{"compound": "Pt3TeSe5", "space_group": "P3m1, No. 156", "method": "vdW-DF2", "electronic density of states near the Fermi level (within about 0.4 eV) [states/eV per atom]": 0.285}